{"compound": "aqueous-phase reaction of H2O with GeH(GeH₃)(OH)-GeH₃ (Ge cluster model) that breaks the Ge-Ge bond", "system": "+3 explicit H2O, pure H2O, direct, no adduct", "method": "B3LYP-D4/C-PCM", "remark": "this method missed its lab check; ωB97M-V's barriers for Ge and SiGe are far above those from measured etch rates", "free energy difference at 25 °C between the two points that fix the ωB97M-V barrier (upper minus lower) [kJ/mol]": 146.8}
{"compound": "Ga-P bond-breaking step in wet etching of GaP (modeled by the Ga(OH)₂(H₂O)-PH₂ cluster) by liquid water", "system": "hydrolytic cleavage in neat water with 3 additional explicit waters", "method": "B3LYP-D4/C-PCM", "remark": "this method missed its lab check; the metal has fewer neighbors than in many solids, so may react far more easily than its film; the metal may hold too few waters; ωB97M-V's barriers on metals are below measured ones", "free energy difference at 25 °C between the two points that fix the ωB97M-V barrier (upper minus lower) [kJ/mol]": 60.6}
{"compound": "aqueous Si–N hydrolysis of the Si(NH₂)(OH)₂-NHSiH₃ cluster model of SiN_x with water as the attacking species", "system": "pure water, 3 explicit water molecules added, via the associative pathway", "method": "B3LYP-D4/C-PCM", "remark": "this method missed its lab check; ωB97M-V's Si-N barriers are far below those from measured etch rates", "free energy difference at 25 °C between the two points that fix the ωB97M-V barrier (upper minus lower) [kJ/mol]": 54.5}
{"compound": "the aqueous cleavage of the Ta-O bond of TaO(OH)2-OTaO(OH)2 (a cluster model of Ta2O5) by acid hydrolysis with H3O⁺", "system": "3 further explicit waters, etchant at 1 mol/L, hydrolysis", "method": "B3LYP-D4/C-PCM", "remark": "this method missed its lab check; the metal has fewer neighbors than in many solids, so may react far more easily than its film; the metal may hold too few waters; ωB97M-V's barriers on metals are below measured ones; forms with a further bridge, which can be much lower, were left out", "free energy difference at 25 °C between the two points that fix the ωB97M-V barrier (upper minus lower) [kJ/mol]": 72.3}
{"compound": "silicon–hydrogen bond cleavage in Si(OH)₂F-H by HF under aqueous conditions", "system": "3 added explicit waters, c(etchant) = 1 mol/L, along the associative path", "method": "B3LYP-D4/C-PCM", "remark": "this method missed its lab check", "free energy difference at 25 °C between the two points that fix the ωB97M-V barrier (upper minus lower) [kJ/mol]": 79.8}
{"compound": "aqueous Si–N hydrolysis of the Si(OH)₃-NH₂ cluster model of SiN_x with water as the attacking species", "system": "no further explicit waters, etchant at 1 mol/L, associative path", "method": "B3LYP-D4/C-PCM", "remark": "this method missed its lab check; ωB97M-V's Si-N barriers are far below those from measured etch rates", "free energy difference at 25 °C between the two points that fix the ωB97M-V barrier (upper minus lower) [kJ/mol]": 91.5}
{"compound": "aqueous cleavage of the Ga-O bond of Ga(OH)2(H2O)-OZn(OH)(H2O)2 (a cluster model of an oxide of In, Ga, Zn or Sn, such as IGZO or ITO) by OH⁻", "system": "3 extra explicit H2O, [etchant] = 1 M, hydrolysis pathway", "method": "B3LYP-D4/C-PCM", "remark": "this method missed its lab check; the metal has fewer neighbors than in many solids, so may react far more easily than its film; the metal may hold too few waters; ωB97M-V's barriers on metals are below measured ones; forms with a further bridge, which can be much lower, were left out", "free energy difference at 25 °C between the two points that fix the ωB97M-V barrier (upper minus lower) [kJ/mol]": 44.0}
{"compound": "the aqueous cleavage of the Si-O bond of Si(CH3)(OCH3)(CH2OC(O)(C(CH3)(=CH2)))-OCH3 by OH⁻", "system": "3 further explicit waters, etchant at 1 mol/L, associative path", "method": "B3LYP-D4/C-PCM", "remark": "this method missed its lab check", "free energy difference at 25 °C between the two points that fix the ωB97M-V barrier (upper minus lower) [kJ/mol]": 60.9}
{"compound": "cleavage of the In–N bond by H₃PO₄ in water for the In(OH)₂(H₂O)-NHIn(OH)₂(H₂O) cluster model of InN", "system": "3 additional explicit water molecules, 1 M etchant, pathway in which the metal first binds the incoming group", "method": "B3LYP-D4/C-PCM", "remark": "this method missed its lab check; the metal has fewer neighbors than in many solids, so may react far more easily than its film; the metal may hold too few waters; ωB97M-V's barriers on metals are below measured ones; forms with a further bridge, which can be much lower, were left out", "free energy difference at 25 °C between the two points that fix the ωB97M-V barrier (upper minus lower) [kJ/mol]": 83.9}
{"compound": "aqueous cleavage of the Si-N bond of Si(NH2)2-NH in the ring Si(NH2)2NH(SiH2NH) (a cluster model of silicon nitride) by water", "system": "pure water, 3 explicit water molecules added, via the associative pathway", "method": "B3LYP-D4/C-PCM", "remark": "this method missed its lab check; ωB97M-V's Si-N barriers are far below those from measured etch rates", "free energy difference at 25 °C between the two points that fix the ωB97M-V barrier (upper minus lower) [kJ/mol]": 65.5}
{"compound": "germanium–chlorine bond cleavage in Ge(OH)₃-Cl by H₃PO₄ under aqueous conditions", "system": "3 added explicit waters, c(etchant) = 1 mol/L, along the associative path", "method": "B3LYP-D4/C-PCM", "remark": "this method missed its lab check", "free energy difference at 25 °C between the two points that fix the ωB97M-V barrier (upper minus lower) [kJ/mol]": 20.5}
{"compound": "breaking of the Si-N bond by OH⁻(aq) in SiN_x modeled as the cluster Si(NH₂)₂F-NHSiH₃", "system": "4 added explicit waters, c(etchant) = 1 mol/L, along the associative path", "method": "B3LYP-D4/C-PCM", "remark": "this method missed its lab check; ωB97M-V's Si-N barriers are far below those from measured etch rates", "free energy difference at 25 °C between the two points that fix the ωB97M-V barrier (upper minus lower) [kJ/mol]": 53.6}
{"compound": "Si–Si acid hydrolysis of Si(OH)₃-SiH₃ (silicon cluster model, aqueous, with H₃O⁺)", "system": "3 added explicit waters, c(etchant) = 1 mol/L, along the associative path", "method": "B3LYP-D4/C-PCM", "remark": "this method missed its lab check; probably too high, as the hydronium must stay beside the bond", "free energy difference at 25 °C between the two points that fix the ωB97M-V barrier (upper minus lower) [kJ/mol]": 152.1}
{"compound": "aqueous Si–N hydrolysis of the Si(NHSiH₃)₂(NH₂)-NHSiH₃ cluster model of SiN_x with water as the attacking species", "system": "pure water, 3 explicit water molecules added, via the associative pathway", "method": "B3LYP-D4/C-PCM", "remark": "this method missed its lab check; ωB97M-V's Si-N barriers are far below those from measured etch rates", "free energy difference at 25 °C between the two points that fix the ωB97M-V barrier (upper minus lower) [kJ/mol]": 85.7}
{"compound": "cleavage of the Si–O bond by HCl in water for the Si(OH)₃-OSiH₃ cluster model of SiO₂", "system": "with 3 extra water molecules treated explicitly, 1 mol L⁻¹ preassembled etchant, via an associative pathway", "method": "B3LYP-D4/C-PCM", "remark": "this method missed its lab check", "free energy difference at 25 °C between the two points that fix the ωB97M-V barrier (upper minus lower) [kJ/mol]": 99.1}
{"compound": "rupture of the Si–N linkage of the Si(NH₂)₂-NH moiety in a ring-shaped silicon nitride model cluster, Si(NH₂)₂NH(SiH₂NH), by HF in water", "system": "3 added explicit waters, c(etchant) = 1 mol/L, along the associative path", "method": "B3LYP-D4/C-PCM", "remark": "this method missed its lab check; probably overstates the barrier, as another protonated group would leave first; ωB97M-V's Si-N barriers are far below those from measured etch rates", "free energy difference at 25 °C between the two points that fix the ωB97M-V barrier (upper minus lower) [kJ/mol]": 11.4}
{"compound": "the aqueous cleavage of the Ge-O bond of GeH2(SiH3)-OH (a cluster model of SiGe) by OH⁻", "system": "3 further explicit waters, etchant at 1 mol/L, associative path", "method": "B3LYP-D4/C-PCM", "remark": "this method missed its lab check", "free energy difference at 25 °C between the two points that fix the ωB97M-V barrier (upper minus lower) [kJ/mol]": 42.3}
{"compound": "Ge–Ge bond oxidation in Ge(GeH₃)₂F-GeH₃ (a germanium cluster model) by H₂O₂ in aqueous solution", "system": "extra explicit H2O: 3, etchant: 1 mol/L, reaction type: multistep oxidation", "method": "B3LYP-D4/C-PCM", "remark": "this method missed its lab check; ωB97M-V's barriers for Ge and SiGe are far above those from measured etch rates", "free energy difference at 25 °C between the two points that fix the ωB97M-V barrier (upper minus lower) [kJ/mol]": 118.6}
{"compound": "reaction Si(SiH₃)₂F-SiH₃ + OH⁻ (Si-Si cleavage, aqueous, Si cluster model)", "system": "3 added explicit waters, c(etchant) = 1 mol/L, along the associative path", "method": "B3LYP-D4/C-PCM", "remark": "this method missed its lab check; rough, as its top isn't a saddle", "free energy difference at 25 °C between the two points that fix the ωB97M-V barrier (upper minus lower) [kJ/mol]": 32.8}
{"compound": "aqueous cleavage of the Si-Si bond of SiH3-SiH3 (a cluster model of silicon) by F⁻", "system": "3 added explicit waters, c(etchant) = 1 mol/L, along the associative path", "method": "B3LYP-D4/C-PCM", "remark": "this method missed its lab check", "free energy difference at 25 °C between the two points that fix the ωB97M-V barrier (upper minus lower) [kJ/mol]": 108.9}
{"compound": "Si–O bond cleavage in SiH₂(OSiH₃)–OSiH₃ (hydrogen silsesquioxane cluster model) by F⁻ in aqueous solution", "system": "3 added explicit waters, c(etchant) = 1 mol/L, along the associative path", "method": "B3LYP-D4/C-PCM", "remark": "this method missed its lab check; rough, as its top isn't a saddle", "free energy difference at 25 °C between the two points that fix the ωB97M-V barrier (upper minus lower) [kJ/mol]": 112.0}
{"compound": "aqueous cleavage of the Si-N bond of Si(OH)3-NHSiH3 (a cluster model of silicon nitride) by HO2⁻ (keeping its O-O bond)", "system": "3 added explicit waters, c(etchant) = 1 mol/L, along the associative path", "method": "B3LYP-D4/C-PCM", "remark": "this method missed its lab check; ωB97M-V's Si-N barriers are far below those from measured etch rates", "free energy difference at 25 °C between the two points that fix the ωB97M-V barrier (upper minus lower) [kJ/mol]": 68.3}
{"compound": "Si-F bond cleavage in Si(SiH₃)₃-F (cluster model of halogen-etched Si) by aqueous OH⁻", "system": "6 added explicit waters, c(etchant) = 1 mol/L, along the associative path", "method": "B3LYP-D4/C-PCM", "remark": "this method missed its lab check; rough, as its top isn't a saddle", "free energy difference at 25 °C between the two points that fix the ωB97M-V barrier (upper minus lower) [kJ/mol]": 25.6}
{"compound": "O–O-preserving pathway for Sn–N cleavage by H₂O₂(aq) in a Sn(OH)₃-NHSn(OH)₃ cluster representing the oxidized surface of tin nitride", "system": "3 additional explicit water molecules, 1 M etchant, pathway in which the metal first binds the incoming group", "method": "B3LYP-D4/C-PCM", "remark": "this method missed its lab check; a lower path may exist; the metal has fewer neighbors than in many solids, so may react far more easily than its film; the metal may hold too few waters; ωB97M-V's barriers on metals are below measured ones; forms with a further bridge, which can be much lower, were left out", "free energy difference at 25 °C between the two points that fix the ωB97M-V barrier (upper minus lower) [kJ/mol]": 102.4}